Relaxed structures from a DFT study of interstitial H at the metastable form of the coincidence interface of RuAl(110) with O-terminated α-quartz SiO2(0001)

They can include metastable forms and reference structures, such as a clean host or a free molecule. Learned potentials proposed many of the starting structures, and made any amorphous part.

A periodic cell (Al66HO72Ru66Si30), relaxed in r2SCAN with the first 38 atoms held:
235
Lattice="0 8.4365 0 -14.9137 0 0 -0.3775 -0.368 24.6038" pbc="T T T"
Si -12.149 1.539 21.187
Si -7.109 1.477 21.15
Si -4.589 5.694 21.161
Si -9.642 5.775 21.164
Si -2.191 1.655 21.312
Si -14.53 5.957 21.252
O -5.841 2.028 22.003
O -3.254 6.054 22.018
O -13.243 0.809 22.143
O -10.845 1.827 22.109
O -10.687 4.999 22.146
O -5.65 5.104 22.238
O -13.221 6.101 22.187
O -8.434 6.204 22.179
O -8.008 0.705 22.294
O -0.905 1.721 22.322
O -3.345 1.263 22.426
O -0.666 5.483 22.448
Al -5.066 1.272 23.49
Al -14.29 1.354 23.508
Al -2.251 5.518 23.451
Ru -9.938 3.483 23.61
Ru -6.444 3.463 23.625
Al -11.145 5.762 23.739
Ru -9.379 7.643 23.668
Ru -12.75 7.711 23.694
Ru -3.587 7.673 23.72
Al -10.987 1.09 23.755
Al -8.199 1.656 23.828
Ru -0.695 3.489 23.822
Al -8.128 5.328 23.751
Al -14.022 5.457 23.793
Ru -6.732 7.784 23.785
Al -2.129 1.328 23.922
Ru -3.637 3.45 23.909
Al -5.231 5.747 23.873
Ru -0.716 7.587 23.914
Ru -12.616 3.34 23.998
Ru -6.243 1.706 1.107
Ru -12.253 1.811 1.056
Ru -3.242 5.898 1.121
Ru -9.247 5.95 1.143
Ru -9.262 1.721 1.185
Ru -0.248 1.695 1.207
Ru -3.338 1.75 1.193
Al -7.763 3.838 1.169
Ru -12.222 5.917 1.179
Ru -6.299 5.957 1.185
Ru -0.352 5.999 1.153
Al -10.745 8.046 1.157
Al -4.753 8.045 1.207
Al -1.747 3.807 1.301
Al -13.824 3.886 1.329
Al -10.641 3.866 1.316
Al -4.847 3.856 1.259
Al -13.663 8.053 1.26
Al -7.784 8.056 1.258
Al -1.861 8.096 1.281
Al -13.704 1.712 3.321
Al -10.777 1.725 3.292
Al -7.737 1.699 3.285
Al -4.815 1.722 3.307
Al -1.8 1.708 3.302
Ru -12.244 3.831 3.343
Ru -9.228 3.81 3.343
Ru -6.3 3.836 3.313
Ru -3.293 3.814 3.332
Al -13.745 5.94 3.304
Al -10.735 5.928 3.296
Al -4.753 5.926 3.278
Al -1.816 5.936 3.325
Al -7.79 5.952 3.303
Ru -12.226 8.039 3.3
Ru -6.263 8.033 3.311
Ru -3.303 8.044 3.321
Ru -0.303 8.041 3.327
Ru -9.279 8.055 3.301
Ru -0.319 3.821 3.383
Ru -12.255 1.697 5.434
Ru -9.267 1.721 5.413
Ru -6.271 1.713 5.429
Ru -3.302 1.7 5.408
Ru -0.31 1.706 5.422
Al -10.789 3.808 5.445
Al -4.771 3.812 5.419
Ru -12.255 5.918 5.415
Ru -9.276 5.904 5.415
Ru -6.257 5.914 5.397
Ru -3.293 5.923 5.441
Ru -0.326 5.914 5.431
Al -13.738 8.025 5.434
Al -10.776 8.029 5.399
Al -7.778 8.029 5.394
Al -4.771 8.029 5.409
Al -1.8 8.027 5.423
Al -13.723 3.808 5.481
Al -7.755 3.813 5.45
Al -1.822 3.809 5.478
Al -7.749 5.919 7.437
Al -10.805 1.703 7.512
Al -7.749 1.678 7.502
Al -1.814 1.697 7.478
Al -13.761 5.907 7.5
Al -10.794 5.895 7.502
Al -4.781 5.907 7.539
Ru -9.329 8.022 7.475
Ru -6.233 8.025 7.481
Ru -3.278 8.012 7.522
Ru -0.334 8.013 7.535
Al -13.754 1.69 7.551
Al -4.775 1.689 7.559
Ru -12.261 3.798 7.629
Ru -9.245 3.792 7.567
Ru -6.271 3.791 7.568
Ru -3.319 3.798 7.568
Ru -0.315 3.795 7.573
Al -1.796 5.892 7.595
Ru -12.262 8.012 7.554
Al -7.818 7.982 9.319
Ru -9.35 1.616 9.607
Al -1.793 3.858 9.637
Ru -9.286 5.926 9.594
Al -1.816 7.901 9.646
Al -13.759 8.028 9.558
Al -4.71 8.018 9.587
Ru -0.446 1.627 9.714
Ru -3.21 1.69 9.698
Al -13.813 3.705 9.722
Al -10.619 3.77 9.663
Ru -7.772 3.789 9.661
Al -4.83 3.776 9.658
Ru -12.339 5.845 9.744
Ru -6.324 5.914 9.659
Al -10.896 7.977 9.676
Ru -6.265 1.611 9.793
Ru -12.282 1.679 9.844
Ru -3.351 5.883 9.766
Ru -0.219 5.898 9.791
H -1.819 1.718 10.858
Ru -6.786 8.139 11.483
Al -7.913 2.133 11.585
Al -7.87 5.561 11.633
Ru -10.689 5.828 11.616
Ru -9.133 8.01 11.596
Ru -11.996 3.793 11.725
Al -4.884 5.992 11.658
Ru -10.714 1.784 11.767
Al -1.89 5.753 11.798
Al -14.095 1.265 11.854
Al -4.545 1.806 11.852
Al -13.485 6.418 12.151
O -4.424 3.343 12.681
O -14.361 8.069 12.754
O -2.024 4.375 12.86
O -5.671 7.029 12.892
O -1.829 7.056 12.946
O -8.77 2.627 13.02
O -13.46 4.775 12.969
O -11.952 6.822 13.049
O -10.226 0.342 13.123
O -4.333 0.755 13.236
O -14.398 2.333 13.181
O -7.507 4.917 13.198
Si -3.285 3.876 13.705
Si -0.741 7.803 13.812
Si -13.833 3.565 14.015
Si -8.28 3.789 14.034
Si -5.328 8.214 13.999
Si -11.157 7.811 14.052
O -4.086 5.094 14.45
O -6.673 0.551 14.525
O -1.418 0.641 14.512
O -12.208 0.328 14.814
O -9.56 4.463 14.776
O -2.787 2.869 14.876
O -12.553 2.987 14.881
O -14.967 6.912 14.973
O -7.313 3.09 15.133
O -14.794 4.282 15.097
O -10.2 7.019 15.085
O -4.741 7.465 15.294
Si -2.052 1.646 15.6
Si -6.968 1.625 15.716
Si -12.191 1.66 15.74
Si -9.601 5.702 15.813
Si -4.362 5.972 15.763
Si -14.548 5.668 15.885
O -12.995 5.854 16.306
O -10.714 1.823 16.358
O -8.108 5.965 16.376
O -3.115 0.966 16.623
O -8.192 1.097 16.636
O -5.635 1.792 16.604
O -0.831 2.114 16.554
O -2.99 6.096 16.592
O -5.542 5.357 16.694
O -13.251 1.38 16.927
O -10.549 5.292 17.055
O -0.481 5.601 17.247
Si -9.578 1.376 17.414
Si -6.968 5.528 17.443
Si -4.431 1.236 17.509
Si -14.694 1.543 17.619
Si -12.047 5.548 17.579
Si -2.001 5.645 17.759
O -4.845 -0.149 18.225
O -9.994 0.003 18.175
O -0.28 0.126 18.235
O -7.365 4.15 18.208
O -2.413 4.185 18.285
O -12.564 4.232 18.36
O -9.44 2.574 18.489
O -6.881 6.685 18.571
O -12.046 6.808 18.595
O -4.176 2.314 18.697
O -14.576 2.578 18.854
O -2.055 6.711 18.972
Si -8.452 3.579 19.272
Si -5.909 7.736 19.301
Si -11.014 7.846 19.282
Si -3.405 3.545 19.367
Si -13.557 3.647 19.487
Si -1.092 7.902 19.462
O -6.788 0.502 19.913
O -11.868 0.631 19.893
O -4.416 4.66 19.931
O -9.245 4.819 19.929
O -14.444 4.835 20.122
O -2.046 0.553 20.171
O -7.8 2.779 20.505
O -10.233 7.124 20.496
O -5.127 7.074 20.537
O -2.522 3.068 20.647
O -14.986 7.345 20.588
O -12.724 2.963 20.68

A periodic cell (Al66O72Ru66Si30), relaxed in r2SCAN with the first 38 atoms held:
234
Lattice="0 8.4365 0 -14.9137 0 0 -0.3775 -0.368 24.6038" pbc="T T T"
Si -12.149 1.539 21.187
Si -7.109 1.477 21.15
Si -4.589 5.694 21.161
Si -9.642 5.775 21.164
Si -2.191 1.655 21.312
Si -14.53 5.957 21.252
O -5.841 2.028 22.003
O -3.254 6.054 22.018
O -13.243 0.809 22.143
O -10.845 1.827 22.109
O -10.687 4.999 22.146
O -5.65 5.104 22.238
O -13.221 6.101 22.187
O -8.434 6.204 22.179
O -8.008 0.705 22.294
O -0.905 1.721 22.322
O -3.345 1.263 22.426
O -0.666 5.483 22.448
Al -5.066 1.272 23.49
Al -14.29 1.354 23.508
Al -2.251 5.518 23.451
Ru -9.938 3.483 23.61
Ru -6.444 3.463 23.625
Al -11.145 5.762 23.739
Ru -9.379 7.643 23.668
Ru -12.75 7.711 23.694
Ru -3.587 7.673 23.72
Al -10.987 1.09 23.755
Al -8.199 1.656 23.828
Ru -0.695 3.489 23.822
Al -8.128 5.328 23.751
Al -14.022 5.457 23.793
Ru -6.732 7.784 23.785
Al -2.129 1.328 23.922
Ru -3.637 3.45 23.909
Al -5.231 5.747 23.873
Ru -0.716 7.587 23.914
Ru -12.616 3.34 23.998
Ru -6.243 1.706 1.106
Ru -12.252 1.811 1.055
Ru -3.242 5.899 1.121
Ru -9.246 5.95 1.143
Ru -9.261 1.722 1.185
Ru -0.248 1.695 1.206
Ru -3.337 1.751 1.192
Al -7.762 3.838 1.17
Ru -12.221 5.918 1.179
Ru -6.299 5.958 1.186
Ru -0.35 5.999 1.153
Al -10.744 8.046 1.158
Al -4.753 8.046 1.207
Al -1.746 3.808 1.301
Al -13.822 3.886 1.329
Al -10.64 3.866 1.317
Al -4.847 3.856 1.259
Al -13.661 8.053 1.26
Al -7.783 8.057 1.259
Al -1.861 8.096 1.281
Al -13.7 1.713 3.317
Al -10.774 1.726 3.292
Al -7.736 1.699 3.285
Al -4.816 1.723 3.303
Al -1.8 1.709 3.299
Ru -12.242 3.831 3.343
Ru -9.226 3.811 3.344
Ru -6.299 3.836 3.315
Ru -3.292 3.815 3.332
Al -13.742 5.94 3.303
Al -10.734 5.928 3.297
Al -4.753 5.926 3.279
Al -1.816 5.937 3.322
Al -7.787 5.953 3.305
Ru -12.224 8.039 3.301
Ru -6.261 8.033 3.313
Ru -3.303 8.045 3.321
Ru -0.301 8.041 3.326
Ru -9.277 8.055 3.304
Ru -0.317 3.822 3.382
Ru -12.252 1.698 5.432
Ru -9.264 1.722 5.413
Ru -6.268 1.714 5.43
Ru -3.305 1.701 5.4
Ru -0.304 1.707 5.413
Al -10.787 3.809 5.447
Al -4.768 3.815 5.422
Ru -12.254 5.919 5.415
Ru -9.273 5.905 5.417
Ru -6.253 5.915 5.401
Ru -3.289 5.926 5.445
Ru -0.326 5.917 5.43
Al -13.736 8.026 5.436
Al -10.775 8.03 5.402
Al -7.773 8.03 5.398
Al -4.768 8.03 5.415
Al -1.799 8.029 5.42
Al -13.721 3.81 5.481
Al -7.751 3.814 5.453
Al -1.822 3.811 5.474
Al -1.814 1.702 7.438
Al -7.744 5.92 7.439
Al -13.753 1.692 7.544
Al -10.804 1.704 7.512
Al -7.745 1.679 7.502
Al -13.765 5.91 7.498
Al -10.792 5.897 7.501
Al -4.774 5.909 7.544
Ru -9.327 8.023 7.476
Ru -6.226 8.026 7.487
Ru -3.265 8.011 7.529
Ru -0.34 8.012 7.538
Al -4.768 1.688 7.558
Ru -12.261 3.8 7.632
Ru -9.242 3.793 7.569
Ru -6.263 3.791 7.573
Ru -3.312 3.801 7.573
Ru -0.317 3.801 7.57
Al -1.793 5.892 7.604
Ru -12.264 8.012 7.557
Al -7.816 7.982 9.321
Ru -9.346 1.617 9.605
Ru -0.465 1.627 9.64
Ru -3.176 1.69 9.642
Ru -9.284 5.927 9.594
Al -13.761 8.034 9.558
Al -4.696 8.022 9.592
Al -13.822 3.696 9.719
Al -10.611 3.771 9.668
Ru -7.765 3.789 9.663
Al -4.821 3.773 9.663
Al -1.782 3.854 9.674
Ru -12.343 5.84 9.738
Ru -6.318 5.914 9.662
Al -1.807 7.907 9.709
Al -10.896 7.977 9.677
Ru -6.262 1.609 9.797
Ru -12.274 1.682 9.838
Ru -3.345 5.883 9.772
Ru -0.211 5.899 9.805
Ru -6.787 8.139 11.484
Al -7.913 2.134 11.587
Al -7.871 5.563 11.633
Ru -10.699 5.83 11.606
Ru -9.137 8.01 11.596
Ru -12.008 3.787 11.717
Al -4.88 5.996 11.66
Al -14.228 1.259 11.834
Ru -10.714 1.786 11.759
Al -4.499 1.792 11.833
Al -1.889 5.752 11.812
Al -13.513 6.416 12.151
O -4.405 3.328 12.668
O -14.399 8.066 12.757
O -2.015 4.374 12.875
O -5.674 7.028 12.893
O -8.76 2.621 13.028
O -13.467 4.769 12.966
O -11.973 6.826 13.035
O -1.863 7.046 12.973
O -10.24 0.34 13.116
O -4.319 0.743 13.222
O -14.426 2.333 13.172
O -7.514 4.922 13.2
Si -3.283 3.87 13.706
Si -0.765 7.792 13.827
Si -13.845 3.557 14.007
Si -8.276 3.787 14.037
Si -11.17 7.805 14.042
Si -5.318 8.214 13.995
O -4.1 5.083 14.443
O -6.658 0.56 14.522
O -1.425 0.635 14.531
O -12.215 0.315 14.819
O -9.559 4.451 14.783
O -2.795 2.866 14.883
O -12.561 2.971 14.861
O -14.973 6.902 14.977
O -7.301 3.097 15.135
O -14.794 4.273 15.101
O -10.207 7.006 15.066
O -4.733 7.463 15.289
Si -2.059 1.646 15.612
Si -6.965 1.628 15.716
Si -12.198 1.653 15.734
Si -9.604 5.699 15.809
Si -4.364 5.967 15.757
Si -14.55 5.658 15.888
O -12.997 5.848 16.307
O -10.723 1.823 16.355
O -8.112 5.969 16.372
O -3.121 0.966 16.634
O -8.199 1.099 16.621
O -5.642 1.791 16.617
O -0.84 2.121 16.564
O -2.988 6.083 16.583
O -5.546 5.362 16.692
O -13.258 1.383 16.922
O -10.55 5.296 17.054
O -0.482 5.591 17.252
Si -9.582 1.378 17.407
Si -6.972 5.53 17.44
Si -4.437 1.234 17.519
Si -14.697 1.544 17.621
Si -12.048 5.548 17.58
Si -2.004 5.64 17.757
O -4.847 -0.154 18.229
O -9.996 0.005 18.171
O -0.282 0.125 18.235
O -7.369 4.152 18.204
O -2.417 4.182 18.286
O -12.562 4.232 18.363
O -9.439 2.574 18.483
O -6.886 6.684 18.571
O -12.047 6.809 18.594
O -4.182 2.311 18.708
O -14.574 2.576 18.858
O -2.06 6.712 18.965
Si -8.453 3.579 19.269
Si -5.914 7.733 19.303
Si -11.013 7.847 19.28
Si -3.407 3.543 19.371
Si -13.555 3.647 19.489
Si -1.096 7.9 19.46
O -6.791 0.501 19.914
O -11.866 0.632 19.892
O -4.417 4.661 19.932
O -9.246 4.816 19.93
O -14.444 4.834 20.123
O -2.048 0.553 20.171
O -7.8 2.778 20.502
O -10.231 7.124 20.493
O -5.132 7.073 20.54
O -2.522 3.069 20.65
O -14.99 7.343 20.586
O -12.723 2.964 20.683

A slab (Al66HO72Ru66Si30, net moment 7.4 μB), relaxed in r2SCAN with the first 38 atoms held:
235
Lattice="0 8.4365 0 -14.9137 0 0 0 0 36.83" pbc="T T F"
Si -7.109 1.477 15.143
Si -12.149 1.539 15.18
Si -4.589 5.694 15.153
Si -9.642 5.775 15.157
Si -14.53 5.957 15.245
Si -2.191 1.655 15.305
O -5.841 2.028 15.995
O -3.254 6.054 16.011
O -13.243 0.809 16.136
O -10.845 1.827 16.102
O -10.687 4.999 16.139
O -5.65 5.104 16.231
O -13.221 6.101 16.18
O -8.434 6.204 16.172
O -8.008 0.705 16.287
O -0.905 1.721 16.315
O -3.345 1.263 16.419
O -0.666 5.483 16.441
Al -2.251 5.518 17.443
Al -5.066 1.272 17.483
Al -14.29 1.354 17.501
Ru -9.938 3.483 17.603
Ru -6.444 3.463 17.618
Al -10.987 1.09 17.748
Al -8.128 5.328 17.744
Al -11.145 5.762 17.732
Ru -9.379 7.643 17.661
Ru -12.75 7.711 17.687
Ru -3.587 7.673 17.713
Al -8.199 1.656 17.82
Ru -0.695 3.489 17.815
Al -14.022 5.457 17.786
Ru -6.732 7.784 17.778
Al -2.129 1.328 17.915
Ru -3.637 3.45 17.902
Al -5.231 5.747 17.865
Ru -0.716 7.587 17.907
Ru -12.616 3.34 17.99
O -3.818 2.891 6.538
O -10.694 7.763 6.497
O -8.727 2.83 6.585
O -1.263 7.031 6.572
O -6.328 7.068 6.591
O -13.5 3.03 6.666
O -9.625 2.008 7.649
O -4.755 2.112 7.597
O -12.02 5.12 7.564
O -2.282 6.341 7.616
O -7.223 6.279 7.681
O -12.545 6.456 7.761
Si -13.149 3.912 7.93
Si -11.301 7.561 7.979
Si -8.733 3.276 8.138
Si -3.819 3.349 8.088
Si -6.3 7.537 8.137
Si -1.306 7.546 8.104
O -1.892 0.546 8.484
O -12.092 0.375 8.632
O -4.466 4.712 8.588
O -6.96 0.451 8.654
O -9.453 4.583 8.673
O -14.401 4.663 8.664
O -12.458 2.993 9.1
O -7.481 2.982 9.121
O -2.605 2.999 9.089
O -10.189 7.078 9.072
O -5.049 7.22 9.11
O -0.145 7.213 9.165
Si -12.056 1.567 9.706
Si -2.028 1.614 9.683
Si -4.545 5.822 9.747
Si -6.995 1.593 9.786
Si -14.493 5.813 9.768
Si -9.587 5.757 9.758
O -10.558 1.692 10.326
O -0.611 1.908 10.38
O -8.133 6.031 10.434
O -5.54 1.825 10.46
O -13.07 6.059 10.485
O -3.115 6.083 10.457
O -3.043 1.03 10.81
O -8.036 1.143 10.941
O -13.06 1.2 10.947
O -5.603 5.308 10.859
O -0.608 5.37 10.947
O -10.58 5.278 10.954
Si -9.537 1.324 11.505
Si -4.468 1.254 11.524
Si -7.059 5.506 11.521
Si -14.526 1.446 11.556
Si -12.028 5.562 11.595
Si -2.058 5.598 11.579
O -4.971 8.287 12.149
O -7.487 4.096 12.196
O -2.525 4.18 12.2
O -9.946 8.376 12.237
O -0.192 0.101 12.255
O -12.522 4.22 12.347
O -9.568 2.528 12.594
O -4.3 2.312 12.747
O -14.513 2.571 12.73
O -6.952 6.623 12.691
O -11.961 6.727 12.714
O -1.999 6.704 12.776
Si -8.537 3.543 13.297
Si -3.447 3.536 13.341
Si -5.947 7.716 13.302
Si -10.983 7.831 13.339
Si -13.544 3.641 13.443
Si -1.097 7.883 13.409
O -6.798 0.495 13.923
O -11.862 0.62 13.9
O -4.43 4.652 13.942
O -9.295 4.821 13.919
O -14.431 4.823 14.111
O -2.047 0.527 14.164
O -7.826 2.78 14.525
O -5.09 7.087 14.512
O -2.516 3.05 14.593
O -10.201 7.172 14.586
O -0.129 7.316 14.581
O -12.749 2.947 14.667
Ru -6.614 1.347 19.706
Ru -12.628 1.456 19.654
Ru -3.615 5.543 19.72
Ru -9.619 5.592 19.742
Ru -0.727 5.643 19.749
Ru -0.627 1.337 19.804
Ru -9.634 1.361 19.782
Ru -3.715 1.394 19.787
Al -8.134 3.477 19.764
Ru -12.595 5.54 19.767
Ru -6.675 5.6 19.784
Al -11.117 7.685 19.752
Al -5.127 7.686 19.808
Al -14.215 3.524 19.938
Al -10.999 3.502 19.916
Al -5.22 3.502 19.858
Al -2.124 3.452 19.901
Al -14.033 7.695 19.86
Al -8.157 7.699 19.86
Al -2.237 7.74 19.886
Al -8.106 1.349 21.875
Al -14.074 1.368 21.919
Al -11.142 1.382 21.886
Al -5.177 1.377 21.909
Al -2.179 1.361 21.899
Ru -12.61 3.485 21.933
Ru -9.586 3.466 21.942
Ru -6.669 3.486 21.916
Ru -3.667 3.471 21.935
Al -14.116 5.592 21.902
Al -11.098 5.577 21.897
Al -8.159 5.607 21.902
Al -5.129 5.579 21.875
Al -2.182 5.593 21.927
Ru -12.587 7.69 21.9
Ru -9.652 7.706 21.907
Ru -6.632 7.688 21.917
Ru -3.677 7.697 21.928
Ru -0.672 7.697 21.931
Ru -0.696 3.475 21.986
Ru -12.612 1.365 24.019
Ru -9.626 1.38 23.998
Ru -6.64 1.373 24.02
Ru -3.663 1.365 24.02
Ru -0.685 1.371 24.017
Al -11.129 3.476 24.037
Al -5.148 3.473 24.034
Ru -12.612 5.586 24.007
Ru -9.63 5.573 24.024
Ru -6.632 5.58 24.001
Ru -3.671 5.59 24.033
Ru -0.682 5.581 24.033
Al -14.097 7.694 24.034
Al -11.124 7.694 24.035
Al -8.153 7.693 24.001
Al -5.146 7.698 24.028
Al -2.167 7.69 24.038
Al -14.087 3.475 24.069
Al -8.119 3.478 24.063
Al -2.194 3.48 24.079
Al -14.139 1.366 26.12
Al -11.116 1.372 26.076
Al -8.122 1.358 26.075
Al -5.134 1.371 26.142
Al -2.175 1.374 26.121
Al -14.107 5.585 26.113
Al -11.137 5.582 26.095
Al -8.104 5.593 26.086
Al -5.161 5.578 26.128
Ru -9.646 7.691 26.145
Ru -6.638 7.695 26.095
Ru -3.655 7.689 26.138
Ru -0.684 7.689 26.15
Ru -12.591 3.474 26.18
Ru -9.582 3.48 26.197
Ru -6.661 3.474 26.202
Ru -3.69 3.477 26.174
Ru -0.682 3.482 26.17
Al -2.179 5.576 26.159
Ru -12.626 7.698 26.155
Al -8.118 7.689 28.116
Al -5.156 7.71 28.124
Ru -9.653 1.327 28.202
Ru -12.587 1.398 28.229
Ru -6.661 1.365 28.238
Al -14.123 3.461 28.226
Al -2.148 3.484 28.212
Ru -9.652 5.628 28.212
Al -14.101 7.719 28.218
Al -2.21 7.67 28.19
Al -5.19 3.444 28.287
Al -10.99 3.482 28.286
Ru -12.604 5.556 28.272
Ru -6.641 5.579 28.277
Al -11.239 7.687 28.275
Ru -0.72 1.338 28.359
Ru -3.624 1.381 28.372
Ru -8.109 3.486 28.405
Ru -3.711 5.551 28.355
Ru -0.65 5.624 28.356
H -2.195 0.993 29.37
Al -5.174 0.896 30.211
Ru -11.065 1.288 30.245
Al -14.024 1.616 30.227
Al -8.23 1.581 30.236
Al -2.184 5.591 30.166
Ru -12.405 3.464 30.314
Al -14.041 5.282 30.294
Al -8.224 5.393 30.255
Ru -11.057 5.638 30.269
Al -5.152 6.129 30.272
Ru -9.61 7.696 30.253
Ru -6.992 7.711 30.313

A slab (Al66O72Ru66Si30, net moment 7.3 μB), relaxed in r2SCAN with the first 38 atoms held:
234
Lattice="0 8.4365 0 -14.9137 0 0 0 0 36.83" pbc="T T F"
Si -7.109 1.477 15.143
Si -12.149 1.539 15.18
Si -4.589 5.694 15.153
Si -9.642 5.775 15.157
Si -14.53 5.957 15.245
Si -2.191 1.655 15.305
O -5.841 2.028 15.995
O -3.254 6.054 16.011
O -13.243 0.809 16.136
O -10.845 1.827 16.102
O -10.687 4.999 16.139
O -5.65 5.104 16.231
O -13.221 6.101 16.18
O -8.434 6.204 16.172
O -8.008 0.705 16.287
O -0.905 1.721 16.315
O -3.345 1.263 16.419
O -0.666 5.483 16.441
Al -2.251 5.518 17.443
Al -5.066 1.272 17.483
Al -14.29 1.354 17.501
Ru -9.938 3.483 17.603
Ru -6.444 3.463 17.618
Al -10.987 1.09 17.748
Al -8.128 5.328 17.744
Al -11.145 5.762 17.732
Ru -9.379 7.643 17.661
Ru -12.75 7.711 17.687
Ru -3.587 7.673 17.713
Al -8.199 1.656 17.82
Ru -0.695 3.489 17.815
Al -14.022 5.457 17.786
Ru -6.732 7.784 17.778
Al -2.129 1.328 17.915
Ru -3.637 3.45 17.902
Al -5.231 5.747 17.865
Ru -0.716 7.587 17.907
Ru -12.616 3.34 17.99
O -3.824 2.894 6.538
O -10.701 7.766 6.497
O -8.734 2.83 6.588
O -1.266 7.033 6.572
O -6.332 7.064 6.594
O -13.504 3.03 6.668
O -4.76 2.116 7.598
O -12.026 5.124 7.563
O -2.285 6.343 7.616
O -9.632 2.008 7.651
O -7.225 6.278 7.687
O -12.55 6.459 7.763
Si -13.152 3.914 7.931
Si -11.305 7.564 7.98
Si -8.741 3.275 8.141
Si -3.822 3.351 8.088
Si -6.303 7.539 8.138
Si -1.309 7.549 8.104
O -1.895 0.548 8.482
O -12.096 0.376 8.634
O -4.468 4.715 8.588
O -6.963 0.454 8.651
O -9.459 4.583 8.674
O -14.403 4.666 8.666
O -12.46 2.995 9.1
O -7.488 2.982 9.123
O -2.607 3.002 9.089
O -10.191 7.08 9.071
O -5.051 7.223 9.111
O -0.149 7.216 9.167
Si -12.059 1.57 9.707
Si -2.031 1.615 9.682
Si -4.548 5.824 9.748
Si -6.999 1.593 9.786
Si -14.496 5.816 9.769
Si -9.592 5.758 9.758
O -10.562 1.695 10.328
O -0.615 1.91 10.382
O -8.137 6.031 10.434
O -5.546 1.827 10.461
O -13.073 6.065 10.487
O -3.118 6.085 10.459
O -3.048 1.031 10.808
O -8.04 1.138 10.94
O -13.063 1.203 10.949
O -5.607 5.309 10.859
O -0.611 5.373 10.948
O -10.584 5.281 10.955
Si -9.54 1.322 11.505
Si -4.472 1.254 11.524
Si -7.063 5.506 11.521
Si -14.53 1.446 11.557
Si -12.032 5.562 11.596
Si -2.061 5.599 11.58
O -4.974 8.287 12.148
O -7.491 4.095 12.195
O -2.527 4.179 12.199
O -9.951 8.374 12.233
O -0.195 0.099 12.254
O -12.528 4.218 12.343
O -9.568 2.525 12.596
O -4.302 2.311 12.747
O -14.517 2.569 12.733
O -6.955 6.622 12.693
O -11.965 6.724 12.72
O -2.002 6.703 12.779
Si -8.538 3.541 13.297
Si -3.448 3.535 13.341
Si -5.949 7.715 13.302
Si -10.985 7.829 13.34
Si -13.546 3.639 13.443
Si -1.098 7.882 13.409
O -6.799 0.495 13.922
O -11.863 0.619 13.9
O -4.43 4.652 13.942
O -9.295 4.821 13.919
O -14.432 4.823 14.111
O -2.048 0.527 14.165
O -7.825 2.78 14.525
O -5.091 7.086 14.511
O -2.517 3.05 14.593
O -10.2 7.173 14.586
O -0.128 7.316 14.581
O -12.748 2.947 14.665
Ru -6.614 1.346 19.706
Ru -12.627 1.455 19.654
Ru -3.616 5.542 19.72
Ru -9.619 5.591 19.742
Ru -0.726 5.642 19.749
Ru -0.626 1.335 19.803
Ru -9.634 1.36 19.782
Ru -3.715 1.392 19.788
Al -8.134 3.476 19.765
Ru -12.594 5.538 19.767
Ru -6.675 5.599 19.784
Al -11.117 7.684 19.753
Al -5.128 7.685 19.807
Al -14.214 3.522 19.938
Al -10.998 3.501 19.917
Al -5.221 3.501 19.858
Al -2.124 3.45 19.9
Al -14.032 7.693 19.86
Al -8.157 7.698 19.861
Al -2.237 7.738 19.886
Al -8.107 1.347 21.875
Al -14.072 1.366 21.917
Al -11.142 1.381 21.887
Al -5.179 1.376 21.907
Al -2.178 1.359 21.897
Ru -12.609 3.484 21.934
Ru -9.585 3.464 21.944
Ru -6.67 3.485 21.916
Ru -3.667 3.47 21.934
Al -14.114 5.591 21.902
Al -11.098 5.575 21.898
Al -8.159 5.606 21.904
Al -5.131 5.577 21.874
Al -2.183 5.592 21.925
Ru -12.586 7.689 21.901
Ru -9.652 7.705 21.909
Ru -6.632 7.686 21.918
Ru -3.677 7.696 21.928
Ru -0.671 7.695 21.93
Ru -0.696 3.473 21.985
Ru -12.612 1.363 24.02
Ru -9.626 1.378 23.998
Ru -6.64 1.371 24.021
Ru -3.665 1.364 24.014
Ru -0.682 1.37 24.012
Al -11.129 3.474 24.04
Al -5.15 3.472 24.033
Ru -12.612 5.584 24.008
Ru -9.63 5.572 24.027
Ru -6.633 5.579 24.003
Ru -3.671 5.587 24.032
Ru -0.682 5.58 24.032
Al -14.096 7.693 24.036
Al -11.125 7.693 24.039
Al -8.154 7.692 24.003
Al -5.146 7.696 24.03
Al -2.167 7.688 24.034
Al -14.086 3.474 24.069
Al -8.119 3.477 24.067
Al -2.195 3.479 24.076
Al -14.142 1.366 26.121
Al -11.115 1.371 26.076
Al -8.122 1.358 26.076
Al -5.133 1.369 26.145
Al -2.175 1.372 26.096
Al -14.108 5.585 26.112
Al -11.137 5.582 26.098
Al -8.104 5.591 26.089
Al -5.159 5.578 26.126
Ru -9.645 7.69 26.149
Ru -6.638 7.695 26.097
Ru -3.649 7.685 26.135
Ru -0.687 7.686 26.148
Ru -12.591 3.472 26.184
Ru -9.582 3.48 26.202
Ru -6.658 3.472 26.205
Ru -3.689 3.478 26.17
Ru -0.686 3.483 26.167
Al -2.178 5.576 26.159
Ru -12.628 7.698 26.161
Al -8.117 7.685 28.12
Al -5.15 7.711 28.117
Ru -9.655 1.327 28.204
Ru -12.582 1.399 28.23
Ru -6.67 1.364 28.243
Al -14.13 3.458 28.218
Al -2.143 3.477 28.236
Ru -9.652 5.627 28.216
Al -14.109 7.726 28.219
Al -2.216 7.688 28.229
Ru -0.743 1.338 28.303
Ru -3.608 1.381 28.306
Al -5.183 3.434 28.287
Al -10.989 3.484 28.293
Ru -3.711 5.544 28.346
Ru -12.608 5.556 28.274
Ru -6.635 5.577 28.277
Al -11.24 7.685 28.281
Ru -8.104 3.485 28.409
Ru -0.652 5.626 28.352
Al -5.12 0.896 30.186
Ru -11.067 1.285 30.242
Al -14.073 1.63 30.203
Al -8.236 1.582 30.241
Al -2.189 5.596 30.165
Ru -12.414 3.451 30.315
Al -14.05 5.27 30.291
Al -8.214 5.408 30.252
Ru -11.063 5.636 30.27
Al -5.139 6.131 30.267
Ru -9.603 7.696 30.253
Ru -6.97 7.723 30.306
